Simulation summary

* interstitial O in amorphous InGaZnO4 of low density (5.24 g/cm³), at a site where it rests at charge 0 as a peroxide ion, with O bonded to Ga at 1.89 Å, Zn at 2.11 Å, and O bonded to Ga at 1.93 Å, Zn at 2.18 Å: HSE06 (remark: a learned potential made the glass; not checked against measurements, and a related check on crystals missed; one site in one model) transition level above valence band (0/-2) 1.40 eV
* an adatom of C on free-standing monolayer 2H-WSe2: HSE06 (remark: the same atoms are lower as another defect; such values missed their lab check) transition level above valence band (+2/+1) -0.10 eV, transition level below conduction band (+2/+1) 2.18 eV, transition level relative to the vacuum level (+2/+1) -5.58 eV, transition level above valence band (+1/0) 0.79 eV, transition level below conduction band (+1/0) 1.28 eV, transition level relative to the vacuum level (+1/0) -4.68 eV